When the reaction Si-N + HCl → Si-Cl + H-N of one molecule with one Si-N bond in hydrogenated amorphous silicon carbonitride (a-SiCN:H, 39 at.% H, Si36N22C28H54 cell) (at one 1.79 Å bond picked for a low product and as typical, with the attacked Si bonded to 4 N, and the leaving N to 3 Si at angles of 112° and 127° to the bond, with the molecule beside it, before it reacts) is calculated with r²SCAN+rVV10 (remark: the glass is a bond-switching model), the internuclear distance r between the attacked silicon and the leaving nitrogen is 1.79 Å, the Si(attacked)–Cl(molecule) distance is 3.96 Å, the d(Cl_molecule–H_transferred) is 1.29 Å and the d(N_leaving–H_transferred) is 5.08 Å.